Computed values

Ba3Ta2O8 (R-3m) by r2SCANh -> calculated VBM–CBM gap 6.03 eV
SrAu2SiSe4 (C2221), (011) surface by r2SCAN+rVV10 -> IP 5.52 eV
rhombohedral As1 S1 Sc2 (R-3m) by linear response in r2SCAN -> λ 0.32
Sc3AlC4 (Immm) by PBEsol -> B_0 174 GPa
BaCoTeO6 (P312) by r2SCAN+U+rVV10 -> calculated VBM–CBM gap 1.90 eV
monoclinic Ba2BiTaO6 by r2SCAN -> density ρ 8.01 g/cm³, energy above the lowest-energy combination of other phases 10 meV per atom, E_coh per atom 5.91 eV/atom
monoclinic Cs1 H1 O4 Si1 Sr1 (1 0 0) (P2_1) by r2SCAN -> surface energy γ 0.31 J/m^2
monoclinic Ag1 In1 Mg2 Se4 (Cm) by r2SCAN+rVV10 -> mean atomic volume 26.7 A^3/atom
cubic B1 Hf4 N3 (Pm-3m) by phonons alone in r2SCAN, at 300 K -> electron mean free path λ at 300 K (r2SCAN) 6.9 nm
Ag2InBS4 (I-4) by r2SCAN+rVV10 -> B_0 76 GPa
hexagonal Co3 Mo1 (10-12) (P-6m2) by r2SCAN -> surface energy γ 2.17 J/m^2
hexagonal B4 Nb1 Sm1 (P6/mmm) by r2SCAN -> ΔH_f -0.73 eV/atom